An O atom (neighbours In at 2.12 Å (which has 4 O), Ga at 2.12 Å (6 O), In at 2.13 Å (6 O), In at 2.42 Å (6 O); 2.21 Å from the defect) at an O vacancy (charge +2; the missing O was bonded to 3 In and 1 Ga; nearest metals In at 2.1 Å, Ga at 2.3 Å, In at 2.5 Å, In at 3.0 Å and Ga at 3.3 Å) in amorphous form of InGaZnO4 was studied in r2SCAN with a full core hole (remark: such values missed their lab check; a learned potential made the glass; includes a lasting rearrangement of the glass), where its O K-edge XAS onset shift vs. the same atom in the defect-free structure equals -0.24 eV and its ΔE_centroid (O K-edge XAS, relative to the same atom without the defect) equals -0.38 eV.
Within rev-vdW-DF2, the band of the scissor of NH2 bonded to Al (6 modes per cell) on (NH2 + H)/AlN(10-10) at full coverage (one NH2 atop each surface Al, one H atop each surface N) (0.9 nm² surface cell) is found to have an intensity-weighted mean harmonic frequency of 1518 cm-1.
gaseous LaI2(OH) (name: hydroxodiiodolanthanum) was studied in PBE0-D3(BJ)//ωB97X-D3(BJ) (remark: not checked against measurements; probably a little low, as the bonds to iodine come out too short), where its vertical electron affinity (VEA) equals 1.18 eV and its vertical electron detachment energy of the anion equals 1.34 eV.
gaseous Al(O2CH) (name: (formato)aluminium) was studied in PBE0-D3(BJ)//ωB97X-D3(BJ) (remark: not checked against measurements), where its vertical ionization potential equals 8.49 eV and its adiabatic IP equals 8.19 eV.
the reaction AlCpI* → AlI* + (Cp)* on Al/Co-terminated CoAl(110) was studied in optB88-vdW//rev-vdW-DF2 (remark: the same calculation in rev-vdW-DF2 missed its lab check; the program warned about an electronic state), where its activation barrier relative to the adsorbed reactant equals 0.53 eV.
Within r2SCAN+rVV10, Al4/Pt(111) (energetically best mounded or standing shape) is found to have a shortest Al-Al internuclear distance in the cluster of 2.60 angstrom, a nearest-neighbour distance to surface Pt of 2.36 angstrom, a Σq_Bader over the cluster atoms of 4.13 e, a cluster net spin magnetic moment from Hirshfeld analysis of 0.2 μB and an adhesion energy relative to the free cluster frozen in its supported geometry (positive = bound) of 12.81 eV.
An ordered monolayer of the thiol C4H10S (R-SH → RS* + ½ H2, R = butyl) on bare TiN(100) surface (grafting density 3.74 molecules/nm², 1 per simulation cell) was studied in rev-vdW-DF2 (remark: this kind of calculation missed its lab check; such changes were mostly too negative), where its change in work function after coating (Δφ) equals 0.86 eV.
Within harmonic transition-state theory on optB88-vdW//rev-vdW-DF2, the CH3CHC(O)CHCHCHC + O → CH2CHC(O)CHCHCHC + OH reaction with all species adsorbed on Rh(111) (remark: the same calculation in rev-vdW-DF2 missed its lab check on barriers; the barrier may be too low, as DFT didn't follow the whole path) is found to have a log10 of the forward rate constant in s⁻¹ at 200 °C, per site at unit coverages of 0.9, a log10 of the forward rate constant in s⁻¹ at 300 °C, per site at unit coverages of 3.0, a log10 of the forward rate constant in s⁻¹ at 400 °C, per site at unit coverages of 4.5 and a log10(k_rev/s⁻¹) at 300 °C, per site at unit coverages of 5.1.
A Ga atom (with a share of the trapped electrons; neighbours O at 1.87, 1.88 and 2.03 Å; nearest metal In at 2.68 Å; 3.89 Å from the defect) at interstitial H (charge -1; as a hydroxyl; nearest metals Ga at 2.4 Å, Ga at 2.5 Å, Ga at 2.5 Å, Ga at 2.8 Å and In at 2.9 Å) in indium gallium oxide (amorphous, 1 In per 1 Ga) was studied in r2SCAN ΔSCF (remark: not checked against measurements; a learned potential made the glass; it may ionize in a larger cell; metals trap two of the electrons, and in HSE06 such forms are almost never as stable as charge +1; includes a lasting rearrangement of the glass; without the cell's charged background, about 0.2 eV higher per unit of positive charge), where its ΔEB(Ga 2p) with respect to the pristine-film Ga average equals -1.21 eV.
Within r2SCAN on r2SCAN+rVV10 geometries, a surface Ti atom (bonded to 8 Si, and to Cl of the adsorbate; 0.1 Å above the adsorbate-free surface's top heavy atom) beside intact adsorbed HfCl4 on clean C54 TiSi2(001) surface (adsorbed at an areal density of 0.64/nm²) (remark: the thin slab distorts; the surface is metastable, as it has a lower form; partly dissociated, with a bond stretched by over 18%) is found to have a ground-state q_Bader(Ti) of 1.33 e and a final-state partial charge on Ti from Bader analysis, including the charge of the core hole of 0.93 e.
Within scalar-relativistic r2SCAN, a pair of neutral Sc and Se atoms in vacuum (lowest-energy state found, classical scattering from the repulsive branch, Sc incident on Se at rest, as a function of laboratory energy) (remark: not checked against measurements) is found to have a Sn at 157 eV of 287 eV Å², a Sn at 471 eV of 516 eV Å², a Sn at 1569 eV of 845 eV Å² and a Sn at 4708 eV of 1260 eV Å².
the reaction Ru(CH3)Cp(CO)* → RuCp(CO)* + CH3* on Ru(0001) was studied in optB88-vdW//rev-vdW-DF2 (remark: this method puts whole depositions too far uphill), where its reaction energy for separately adsorbed reactants and products equals -0.75 eV.